Computed values

With r²SCAN, we obtain for hexagonal AsH2NiSr (space group P63/mmc) a magnetic moment of 0.00 μB per atom.

With HSE06, we obtain for tetragonal GeK2O4Zn (space group I-4) a calculated energy band gap of 4.71 eV.

Calculations on monoclinic AlCa3N3 (space group P21/c) with r²SCAN (remark: without LO-TO splitting) yield a highest Γ-point phonon frequency of 705 1/cm.

With r2SCAN+rVV10, we obtain for tetragonal CuSb2Ti5 (space group I4/mcm) a Drude plasma energy (maximum over directions) of 3.15 eV and a plasma frequency anisotropy ω_p,max/ω_p,mid of 1.6.

Calculations on rhombohedral CsF3Ge (space group R3m) with r²SCAN yield a calculated E_g^dir of 4.33 eV.

With r2SCAN+rVV10, we obtain for orthorhombic cesium auride (CsAu) (space group Cmcm) a density of 7.17 g/cm3 and an E_coh per atom of 2.62 eV/atom. Experiment gives CsAu (CsCl type, Pm-3m) a density of 7.065 g/cm³.

Calculations on tetragonal B4C3Ni4Y3 (space group I4/mmm) with r2SCAN+rVV10 yield a current spin polarization (I_maj − I_min)/(I_maj + I_min) of 0.0 %, a root-mean-square Fermi speed ⟨v_F²⟩^(1/2) of 3.84 10⁵ m/s, a minimum plasma energy ħω_p over all directions of 2.62 eV, a ρλ product of 20.7 10⁻¹⁶ Ω m², a ρλ along the best axis of 18.1 10⁻¹⁶ Ω m² and a ρ_0λ along the worst transport axis of 29.0 10⁻¹⁶ Ω m².

With r2SCAN+rVV10, we obtain for Cs2ReI6 (space group Fm-3m) a formation energy of -0.90 eV/atom.